DFT results

1. Zn4Co2Mn (space group #166): LDA magnetic moment 0.56 μB per atom
2. InHg2AgTe2Se2 (space group #42): r²SCAN mean Te–neighbor distance (4 nearest neighbors) 2.804 angstrom
3. In2CdTi2Zr (space group #139): PET-OMat-S (machine-learned potential) enthalpy of formation -0.15 eV per atom
4. Pb4S2SeTe (space group #8): HSE12s+SOC calculated minimum direct band gap 0.205 eV
5. ZnNiCoGe (space group #119): LDA (remark: doubtful: it includes the strain energy of another functional's geometry) enthalpy of formation -0.25 eV per atom
6. Al5Ru (space group #140): r²SCAN ρ 3.952 g/cm^3, average nearest-neighbor distance 2.556 angstrom, unit-cell edge length a 6.392 angstrom, c 9.707 angstrom, average distance from the Ru site to its 10 nearest neighbors 2.582 angstrom
7. Na2ZnMgF6 (space group #225): PET-MAD-S 1.6 (machine-learned potential) (remark: without LO-TO splitting) highest optical phonon frequency at Γ 585 cm-1
8. chalcopyrite CdSnAs2 (space group I-42d), -0.5% biaxial strain in the (100) plane: r2SCAN+rVV10 volume per atom 27.9 A^3/atom
9. NbBiBa2O6 (space group #12): HLE17 (remark: doubtful) average electron effective mass 0.67 mₑ
10. Ni2Mg2Ca (space group #139): vdW-DF2 enthalpy of formation -0.30 eV per atom
11. AlGa4N3Sb2 (space group #160): PBEsol volume per atom 16.2 A^3/atom
12. TlBa2SbO6 (space group #87), external pressure of 8 GPa: PBEsol (remark: without LO-TO splitting) highest optical phonon frequency at Γ 735 cm-1